Calculated properties

compound & symmetry & system & theory & remark & result \\
\hline
Si7C3Ge4 & Imm2 & at 5 GPa & GGA-PBEsol & - & density of electronic states g(E) within roughly 0.4 eV on either side of the Fermi level 0.129 states/eV per atom \\
NbRe₃S₆Se₂ & P3m1 & - & PBE+D3(BJ) & - & density of electronic states g(E) within roughly 0.4 eV on either side of the Fermi level 0.755 states/eV per atom; degree of spin polarisation around EF 1.17 % \\
RuCo3Si8 & Cmmm & at 5 GPa & GGA-PBE & - & density of electronic states g(E) within roughly 0.4 eV on either side of the Fermi level 0.400 states/eV per atom \\
Hf3Zr4N7 & C2/m & +3% biaxial strain in the (100) plane & r²SCAN & - & density of electronic states g(E) within roughly 0.4 eV on either side of the Fermi level 0.325 states/eV per atom \\
ordered NbW₀.₅Mo₀.₅Se₄ & Imm2 & - & r²SCAN & - & density of electronic states g(E) within roughly 0.4 eV on either side of the Fermi level 0.402 states/eV per atom \\
HfZr3N4 & C2/m & -2.4% uniaxial strain along [100] & GGA-PBEsol & - & density of electronic states g(E) within roughly 0.4 eV on either side of the Fermi level 0.299 states/eV per atom; strain energy per atom 8.209 meV/atom; σ_uniaxial (tensile > 0) -9.493 GPa \\
HfRe2 & P63/mmc & +1.5% biaxial strain in the (0001) plane & WC & - & density of electronic states g(E) within roughly 0.4 eV on either side of the Fermi level 0.876 states/eV per atom; strain energy per atom 10.72 meV/atom; average of the two in-plane principal stresses (tension taken as positive) 6.270 GPa \\
MnCu₇As₄ & Amm2 & at the lattice parameters of MnCu₇Sb₄ & GGA-PBEsol & - & density of electronic states g(E) within roughly 0.4 eV on either side of the Fermi level 0.411 states/eV per atom; degree of spin polarisation around EF 3.08 %; largest on-site spin moment 3.271 Bohr magnetons \\
Ga₂NAs & Pm & - & GGA-PBEsol & - & density of electronic states g(E) within roughly 0.4 eV on either side of the Fermi level 0.097 states/eV per atom \\
Mo₃ReS₆Se₂ & P3m1 & - & PBE+D3(BJ) & - & density of electronic states g(E) within roughly 0.4 eV on either side of the Fermi level 0.217 states/eV per atom \\
IrMn & C2/m & +1.5% biaxial strain in the (001) plane & vdW-DF-cx & - & density of electronic states g(E) within roughly 0.4 eV on either side of the Fermi level 0.900 states/eV per atom; largest on-site spin moment 2.811 Bohr magnetons \\
ordered PtS₀.₇₅Se₁.₂₅ & P3m1 & P3m1 ordering, 38% unlike pairs & SCAN & - & density of electronic states g(E) within roughly 0.4 eV on either side of the Fermi level 0.185 states/eV per atom \\
ordered PtNi₃Ge₀.₅Si₃.₅ & Pm & -3% biaxial strain parallel to (001) & GGA-PBEsol & - & density of electronic states g(E) within roughly 0.4 eV on either side of the Fermi level 0.342 states/eV per atom \\
ordered Hf₀.₅Ti₀.₅Si & Pmm2 & - & GGA-PBEsol & - & density of electronic states g(E) within roughly 0.4 eV on either side of the Fermi level 0.488 states/eV per atom \\
YRu2 & P63/mmc & - & LAK & - & density of electronic states g(E) within roughly 0.4 eV on either side of the Fermi level 0.989 states/eV per atom \\
IrPtCu₉Al & Imm2 & -4.5% biaxial strain parallel to (001) & PW91 & - & density of electronic states g(E) within roughly 0.4 eV on either side of the Fermi level 0.383 states/eV per atom \\
Ba3W2O8 & R-3m & - & r²SCAN & doubtful & density of electronic states g(E) within roughly 0.4 eV on either side of the Fermi level 0.604 states/eV per atom \\
WMo₂VS₈ & Pmm2 & - & rVV10 & - & density of electronic states g(E) within roughly 0.4 eV on either side of the Fermi level 0.245 states/eV per atom \\
Ga3N2P & P3m1 & -3% biaxial strain in the (0001) plane, other dimensions held & r²SCAN & - & density of electronic states g(E) within roughly 0.4 eV on either side of the Fermi level 0.059 states/eV per atom \\
ZrNb₂TaSi₈ & C222 & +3.6% biaxial strain parallel to (001) & r²SCAN & - & density of electronic states g(E) within roughly 0.4 eV on either side of the Fermi level 0.308 states/eV per atom; strain energy per atom 50.85 meV/atom; average of the two in-plane principal stresses (tension taken as positive) 13.99 GPa \\
ordered PbSi₀.₅Ge₁.₅ & P3m1 & - & optB88-vdW & - & density of electronic states g(E) within roughly 0.4 eV on either side of the Fermi level 0.197 states/eV per atom \\
CuS₂ & Pa-3 & -3% uniaxial strain parallel to [111] & r²SCAN & - & density of electronic states g(E) within roughly 0.4 eV on either side of the Fermi level 0.494 states/eV per atom; strain energy per atom 6.059 meV/atom; σ_uniaxial (tensile > 0) -3.874 GPa \\
Si₆C₅Ge & Cm & +0.8% uniaxial strain parallel to [001] & DFT-LDA & - & density of electronic states g(E) within roughly 0.4 eV on either side of the Fermi level 0.084 states/eV per atom \\
ordered Ga₁.₅Al₁.₅N₂As & Pmm2 & -1% uniaxial strain parallel to [010] & r²SCAN & - & density of electronic states g(E) within roughly 0.4 eV on either side of the Fermi level 0.098 states/eV per atom; strain energy per atom 0.608 meV/atom; σ_uniaxial (tensile > 0) -1.299 GPa \\
Hf₂Ti₅N₇ & C2/m & C2/m ordering, 43% unlike pairs & r²SCAN+rVV10 & - & density of electronic states g(E) within roughly 0.4 eV on either side of the Fermi level 0.375 states/eV per atom \\
Ge2SiC & Pmm2 & at 5 GPa & GGA-PBE & - & density of electronic states g(E) within roughly 0.4 eV on either side of the Fermi level 0.128 states/eV per atom \\
FeSb₂ & Fmmm & - & GGA-PBE & not the ground state & density of electronic states g(E) within roughly 0.4 eV on either side of the Fermi level 0.947 states/eV per atom; largest on-site spin moment 2.227 Bohr magnetons \\
Mo₃VSe₄Te₄ & Cm & - & r²SCAN+rVV10 & - & density of electronic states g(E) within roughly 0.4 eV on either side of the Fermi level 0.440 states/eV per atom \\
CrTiCN & Cm & +2.4% biaxial strain parallel to (001) & SCAN & - & density of electronic states g(E) within roughly 0.4 eV on either side of the Fermi level 0.123 states/eV per atom; largest on-site spin moment 2.366 Bohr magnetons \\
ordered Sr₀.₅Ca₀.₅Mg₂ & P6₃mc & - & GGA-PBEsol & - & density of electronic states g(E) within roughly 0.4 eV on either side of the Fermi level 0.749 states/eV per atom \\
Fe₆Co₅Ni & Cmmm & - & DFT-LDA & - & density of electronic states g(E) within roughly 0.4 eV on either side of the Fermi level 1.156 states/eV per atom; degree of spin polarisation around EF -68.49 %; largest on-site spin moment 2.644 Bohr magnetons \\
CrFeCuGa & P4mm & at 12 GPa & GGA-PBE & - & density of electronic states g(E) within roughly 0.4 eV on either side of the Fermi level 0.811 states/eV per atom; largest on-site spin moment 2.837 Bohr magnetons \\